{"compound": "Ti-Li compound Ti2Li", "space_group": "I4/mmm", "method": "PBEsol", "average DOS within approximately ±0.2 eV of the Fermi level [states/eV per atom]": 0.776, "mean Fermi speed [10⁵ m/s]": 3.015}
{"compound": "CoSnO2 (cobalt tin oxide)", "space_group": "P6_3/mmc", "method": "MVS", "average DOS within approximately ±0.2 eV of the Fermi level [states/eV per atom]": 0.261}
{"compound": "Lu-Zr-In compound LuZr3In2", "space_group": "P-3m1", "method": "HSEsol", "average DOS within approximately ±0.2 eV of the Fermi level [states/eV per atom]": 0.666, "modulus of rigidity (Hill average) [GPa]": 52.47, "Hill-averaged Young's modulus [GPa]": 133.2, "elastic modulus C11 [GPa]": 179.8, "elastic modulus C12 [GPa]": 91.90, "elastic modulus C13 [GPa]": 39.92}
{"compound": "Y-Sc-Rh compound YSc2Rh3", "space_group": "P4/mmm", "method": "PBEsol", "remark": "doubtful", "average DOS within approximately ±0.2 eV of the Fermi level [states/eV per atom]": 0.353}
{"compound": "YAuC2 (yttrium gold carbide)", "space_group": "Amm2", "system": "with the lattice vectors of YRhC2", "method": "LDA", "average DOS within approximately ±0.2 eV of the Fermi level [states/eV per atom]": 0.233, "mean Fermi speed [10⁵ m/s]": 5.201}
{"compound": "Lu-Mg compound Lu2Mg", "space_group": "P6_3/mmc", "method": "HSE06", "average DOS within approximately ±0.2 eV of the Fermi level [states/eV per atom]": 0.771, "modulus of rigidity (Hill average) [GPa]": 30.36, "Hill-averaged Young's modulus [GPa]": 73.72, "elastic modulus C11 [GPa]": 82.17, "elastic modulus C12 [GPa]": 24.20, "elastic modulus C13 [GPa]": 18.85}
{"compound": "shandite-type Ni3In2Se2", "system": "at a pressure of 16 GPa", "method": "HSE06", "average DOS within approximately ±0.2 eV of the Fermi level [states/eV per atom]": 0.280}
{"compound": "NaRbAu2", "space_group": "P4/mmm", "method": "LDA", "average DOS within approximately ±0.2 eV of the Fermi level [states/eV per atom]": 0.136}
{"compound": "Zn2LaSi2 (zinc lanthanum silicide)", "space_group": "P4/mmm", "system": "with the lattice vectors of Mg2LaSi2", "method": "LDA", "average DOS within approximately ±0.2 eV of the Fermi level [states/eV per atom]": 0.325}
{"compound": "Fe-Co-Ni compound FeCoNi", "space_group": "I4mm", "method": "r²SCAN", "average DOS within approximately ±0.2 eV of the Fermi level [states/eV per atom]": 0.723, "mean Fermi speed [10⁵ m/s]": 3.484, "near-EF spin polarization [%]": -59.77, "elastic modulus C11 [GPa]": 398.4, "elastic modulus C12 [GPa]": 78.41, "elastic modulus C13 [GPa]": 147.7}
{"compound": "Ta-Pt compound TaPt2", "space_group": "I4/mmm", "method": "r²SCAN", "average DOS within approximately ±0.2 eV of the Fermi level [states/eV per atom]": 0.377, "mean Fermi speed [10⁵ m/s]": 5.534, "modulus of rigidity (Hill average) [GPa]": 80.07, "Hill-averaged Young's modulus [GPa]": 218.7, "elastic modulus C11 [GPa]": 322.8, "elastic modulus C12 [GPa]": 283.5}
{"compound": "La4O (lanthanum oxide)", "space_group": "Pm-3m", "system": "-2.4% equibiaxial strain in (110)", "method": "r2SCAN+D4", "average DOS within approximately ±0.2 eV of the Fermi level [states/eV per atom]": 1.028, "total energy per atom referenced to zero strain [meV atom⁻¹]": 10.44, "mean in-plane stress (negative in compression) [GPa]": -2.549}
{"compound": "Nb-Ta-Al compound NbTaAl", "space_group": "Imma", "system": "with the lattice vectors of NbWAl", "method": "HSEsol", "average DOS within approximately ±0.2 eV of the Fermi level [states/eV per atom]": 0.514}
{"compound": "SrNiRuGe2", "space_group": "I-4m2", "system": "+3% biaxial strain in the (001) plane", "method": "r2SCAN+rVV10", "average DOS within approximately ±0.2 eV of the Fermi level [states/eV per atom]": 0.492, "total energy per atom referenced to zero strain [meV atom⁻¹]": 18.00, "mean in-plane stress (negative in compression) [GPa]": 4.737}
{"compound": "Cr3Si", "space_group": "Fm-3m", "system": "+1.6% uniaxial strain along [001]", "method": "LDA", "average DOS within approximately ±0.2 eV of the Fermi level [states/eV per atom]": 0.961, "mean Fermi speed [10⁵ m/s]": 2.942, "largest single-site spin moment (m_max) [μ_B]": 0.000}
{"compound": "Mo-Nb-W compound Mo8NbW", "space_group": "P-1", "system": "with the lattice vectors of Mo8CrW", "method": "BEEF-vdW", "average DOS within approximately ±0.2 eV of the Fermi level [states/eV per atom]": 0.545}
{"compound": "Ga4AlN2As3", "space_group": "R3m", "system": "with the lattice vectors of Ga4AlN2P3", "method": "r²SCAN", "average DOS within approximately ±0.2 eV of the Fermi level [states/eV per atom]": 0.082}
{"compound": "Mg-Sc-Pt compound MgScPt", "space_group": "I4mm", "system": "with the lattice vectors of MgScNi", "method": "optPBE-vdW", "average DOS within approximately ±0.2 eV of the Fermi level [states/eV per atom]": 0.610, "mean Fermi speed [10⁵ m/s]": 4.708, "intraband plasma frequency ωp (isotropic average) [eV]": 4.890, "ħω_p,ab [eV]": 4.697, "intraband plasma frequency ωp (E ∥ c) [eV]": 5.253, "ρ × λ (directional average) [10⁻¹⁶ Ω m²]": 11.75}
{"compound": "In-La compound InLa2", "space_group": "I4/mmm", "method": "r²SCAN", "average DOS within approximately ±0.2 eV of the Fermi level [states/eV per atom]": 1.223, "mean Fermi speed [10⁵ m/s]": 3.463, "intraband plasma frequency ωp (isotropic average) [eV]": 3.877, "ħω_p,ab [eV]": 4.154, "intraband plasma frequency ωp (E ∥ c) [eV]": 3.252, "ρ × λ (directional average) [10⁻¹⁶ Ω m²]": 12.71}
{"compound": "Nb-Ni-Cu-Al compound NbNiCuAl", "space_group": "P6_3mc", "method": "LDA (VWN)", "average DOS within approximately ±0.2 eV of the Fermi level [states/eV per atom]": 0.532}
{"compound": "Ga4PN2Sb", "space_group": "R3m", "method": "HSE06", "remark": "doubtful: the cells may differ in a second way, such as a distortion that only some of them made, so their differences needn't come from the stated change", "average DOS within approximately ±0.2 eV of the Fermi level [states/eV per atom]": 0.166}
{"compound": "Mg-Rh-Ni compound Mg3Rh2Ni", "space_group": "Cmmm", "method": "r²SCAN", "average DOS within approximately ±0.2 eV of the Fermi level [states/eV per atom]": 0.446, "intraband plasma frequency ωp (isotropic average) [eV]": 5.674, "ρ × λ (directional average) [10⁻¹⁶ Ω m²]": 10.13}
{"compound": "η-Hf3N2", "space_group": "R-3m", "method": "LDA (VWN)", "average DOS within approximately ±0.2 eV of the Fermi level [states/eV per atom]": 0.331}
{"compound": "Sc-Co-In compound Sc3CoIn2", "space_group": "P4/mmm", "system": "-2.4% equibiaxial strain in (110)", "method": "BEEF-vdW", "remark": "doubtful", "average DOS within approximately ±0.2 eV of the Fermi level [states/eV per atom]": 0.457, "total energy per atom referenced to zero strain [meV atom⁻¹]": 11.61}
{"compound": "In-Ni-Bi compound InNiBi", "space_group": "F-43m", "system": "with the lattice vectors of InNiSb", "method": "BLYP", "average DOS within approximately ±0.2 eV of the Fermi level [states/eV per atom]": 0.443, "mean Fermi speed [10⁵ m/s]": 7.400, "largest single-site spin moment (m_max) [μ_B]": 0.000}
{"compound": "Hf2ZnN (hafnium zinc nitride)", "space_group": "P6_3/mmc", "system": "at a pressure of 1.5 GPa", "method": "r2SCAN+SOC", "average DOS within approximately ±0.2 eV of the Fermi level [states/eV per atom]": 0.370}
{"compound": "La-Pt compound LaPt3", "space_group": "Pm-3m", "method": "HSE06", "average DOS within approximately ±0.2 eV of the Fermi level [states/eV per atom]": 0.490}
{"compound": "VTaP2 (vanadium tantalum phosphide)", "space_group": "Pmc2_1", "method": "optB88-vdW", "average DOS within approximately ±0.2 eV of the Fermi level [states/eV per atom]": 0.487}
{"compound": "Ti-Rh-Au compound Ti4RhAu", "space_group": "P4/mmm", "method": "WC", "average DOS within approximately ±0.2 eV of the Fermi level [states/eV per atom]": 0.571}
{"compound": "La3Zn2Ga", "space_group": "P4/mmm", "method": "r²SCAN", "average DOS within approximately ±0.2 eV of the Fermi level [states/eV per atom]": 1.030, "intraband plasma frequency ωp (isotropic average) [eV]": 3.988, "ħω_p,ab [eV]": 3.906, "intraband plasma frequency ωp (E ∥ c) [eV]": 4.149, "ρ × λ (directional average) [10⁻¹⁶ Ω m²]": 13.32, "product of resistivity and electron mean free path in the ab plane [10⁻¹⁶ Ω m²]": 13.29}
{"compound": "Ta-Ag-Al compound TaAgAl", "space_group": "Imma", "method": "HSE06", "average DOS within approximately ±0.2 eV of the Fermi level [states/eV per atom]": 0.399}
{"compound": "Fe6ZnGe (iron zinc germanide)", "space_group": "P4/mmm", "method": "AM05", "average DOS within approximately ±0.2 eV of the Fermi level [states/eV per atom]": 0.503, "near-EF spin polarization [%]": -36.67, "largest single-site spin moment (m_max) [μ_B]": 2.444}